Calculated properties

Q: What does HSE give for V_O–S complex near the a-ZrO2/a-Al2O3 interface (depth in a-Al2O3 = 0.1 Å, relative to interface 1) (remark: one site in one model; a metastable level; the passivant doesn't stay bonded at the defect; the defect moves or rebonds away from this site; includes a wider rearrangement of the stack; an unsure charge correction; this method missed its lab check)?
A: The ε(+6/+5) − E_VBM, a-ZrO2 is 3.11 eV.